Na4WO5 [P21/c] was studied in HSE06 hybrid DFT, where its theoretical energy band gap equals 5.1 eV.
Within HSE06 hybrid DFT, Zn2WMo2O8 [Cmc21] is found to have a theoretical energy band gap of 2.7 eV.
Within HSE06 hybrid DFT, NaLiCu2Sn4Te4Se2 [P3m1] is found to have a theoretical energy band gap of 0.9 eV.
Within HSE06+D3, rhombohedral silver gallium telluride (AgGaTe$_{2}$) [No. 160] is found to have a theoretical energy band gap of 0.0 eV. In the lab, AgGaTe2 (chalcopyrite, I-42d) shows a band gap of 1.32 eV (direct).
orthorhombic ZnCoRhO$_{4}$ [No. 74] was studied in HSE06 hybrid DFT, where its theoretical energy band gap equals 2.5 eV.
MgNb2O4 [Pmma] was studied in HSE06 hybrid DFT, where its theoretical energy band gap equals 2.0 eV.
monoclinic Ag$_{5}$Mn$_{4}$Ga$_{5}$CrTe$_{15}$ [No. 8] was studied in HSE06 hybrid DFT, where its theoretical energy band gap equals 1.0 eV.
Within r2SCAN+D4, trigonal Zr$_{4}$N$_{3}$Cl$_{2}$ [No. 164] is found to have a theoretical energy band gap of 0.0 eV.
Rb3Sb2Br9 [P-3c1] was studied in r2SCAN+rVV10, where its theoretical energy band gap equals 2.1 eV. Measurements on Rb3Sb2Br9 (trigonal) find an optical gap of 2.48 eV.
rhombohedral La$_{2}$Ti$_{4}$O$_{11}$ [No. 161] was studied in r2SCAN meta-GGA, where its theoretical energy band gap equals 3.1 eV.
hexagonal KPb$_{4}$V$_{3}$O$_{12}$ [No. 173] was studied in r2SCAN+U, where its theoretical energy band gap equals 3.2 eV.
ZnIn2SnP4 [I-4] was studied in r2SCAN+rVV10, where its theoretical energy band gap equals 1.1 eV.
SmPd5Ag4 [Cmmm] was studied in r2SCAN meta-GGA (remark: 4f levels left out), where its theoretical energy band gap equals 0.0 eV.
Sr8Bi4OF2 [I4/mmm] was studied in HSE06 hybrid DFT, where its theoretical energy band gap equals 1.4 eV.
Within r2SCAN meta-GGA, monoclinic Al$_{3}$Ti$_{4}$Ta$_{2}$NbO$_{20}$ [No. 8] is found to have a theoretical energy band gap of 2.5 eV.
monoclinic KLuW (KLuW$_{2}$O$_{8}$) [No. 15] was studied in HSE06 hybrid DFT, where its theoretical energy band gap equals 5.1 eV.